Computed values

| Crystal | Symmetry | Theory | Result |
|---|---|---|---|
| tetragonal Sc$_{4}$ZrCo$_{5}$ | P4/mmm | r2SCAN meta-GGA | interband ε2 (0.5 eV) 25; interband ε2 (0.75 eV) 19; interband ε2 (1 eV) 16; interband ε2 (1.25 eV) 14; interband ε2 (1.5 eV) 14; interband ε2 (2 eV) 15 |
| hexagonal Tm$_{3}$Ni$_{7}$B$_{2}$ | P6$_{3}$/mmc | r2SCAN meta-GGA | interband ε2 (3 eV) 12; interband ε2 (5 eV) 7.0 |
| trigonal SrZrPd$_{2}$Sb$_{2}$ | P$\bar{3}$m1 | r2SCAN meta-GGA | interband ε2 (3 eV) 14; interband ε2 (5 eV) 9.6 |
| Ca2Pt2Ge3 | Cmcm | r2SCAN meta-GGA | interband ε2 (0.5 eV) 24; interband ε2 (0.75 eV) 18; interband ε2 (1 eV) 16; interband ε2 (1.25 eV) 16; interband ε2 (1.5 eV) 16; interband ε2 (2 eV) 16 |
| Y5InSn2 | I4/mcm | r2SCAN meta-GGA | interband ε2 (0.5 eV) 49; interband ε2 (0.75 eV) 36; interband ε2 (1 eV) 29; interband ε2 (1.25 eV) 26; interband ε2 (1.5 eV) 19; interband ε2 (2 eV) 12 |
| ScPtAu2 | I4/mmm | r2SCAN meta-GGA | interband ε2 (3 eV) 23; interband ε2 (5 eV) 9.2 |
| monoclinic Ca$_{2}$Ag$_{3}$Zn$_{2}$ | C2/m | r2SCAN meta-GGA | interband ε2 (3 eV) 5.3; interband ε2 (5 eV) 3.7 |
| monoclinic Ba$_{5}$Au$_{2}$Zn$_{5}$ | C2/m | r2SCAN meta-GGA | interband ε2 (0.5 eV) 74; interband ε2 (0.75 eV) 51; interband ε2 (1 eV) 30; interband ε2 (1.25 eV) 21; interband ε2 (1.5 eV) 15; interband ε2 (2 eV) 11 |
| orthorhombic La$_{2}$Zn$_{5}$Pb | Cmcm | r2SCAN meta-GGA | interband ε2 (0.5 eV) 68; interband ε2 (0.75 eV) 41; interband ε2 (1 eV) 31; interband ε2 (1.25 eV) 29; interband ε2 (1.5 eV) 28; interband ε2 (2 eV) 23 |
| tetragonal SrPt$_{3}$As | P4mm | r2SCAN meta-GGA | interband ε2 (0.5 eV) 43; interband ε2 (0.75 eV) 28; interband ε2 (1 eV) 25; interband ε2 (1.25 eV) 32; interband ε2 (1.5 eV) 36; interband ε2 (2 eV) 18 |
| CuCr2Se4 | Fd-3m | r2SCAN meta-GGA | interband ε2 (0.5 eV) 31; interband ε2 (0.75 eV) 25; interband ε2 (1 eV) 5.1; interband ε2 (1.25 eV) 3.1; interband ε2 (1.5 eV) 4.3; interband ε2 (2 eV) 8.4 |
| monoclinic La$_{4}$BBrCl$_{4}$ | C2/m | r²SCAN+rVV10 | interband ε2 (0.5 eV) 6.4; interband ε2 (0.75 eV) 1.6; interband ε2 (1 eV) 3.1; interband ε2 (1.25 eV) 6.3; interband ε2 (1.5 eV) 6.1; interband ε2 (2 eV) 3.3 |
| GaAl | C2/m | r2SCAN meta-GGA | interband ε2 (0.5 eV) 50; interband ε2 (0.75 eV) 51; interband ε2 (1 eV) 59; interband ε2 (1.25 eV) 72; interband ε2 (1.5 eV) 39; interband ε2 (2 eV) 14 |
| tetragonal Zr$_{4}$Ni$_{3}$Al$_{16}$ | P4/mmm | r2SCAN meta-GGA | interband ε2 (0.5 eV) 81; interband ε2 (0.75 eV) 45; interband ε2 (1 eV) 32; interband ε2 (1.25 eV) 28; interband ε2 (1.5 eV) 25; interband ε2 (2 eV) 19 |
| monoclinic ScPtP | P2$_{1}$/m | r2SCAN meta-GGA | interband ε2 (3 eV) 18; interband ε2 (5 eV) 9.2 |
| tetragonal Co$_{2}$Ni$_{9}$Zn | P4/mmm | r2SCAN meta-GGA | interband ε2 (0.5 eV) 52; interband ε2 (0.75 eV) 55; interband ε2 (1 eV) 57; interband ε2 (1.25 eV) 38; interband ε2 (1.5 eV) 30; interband ε2 (2 eV) 23 |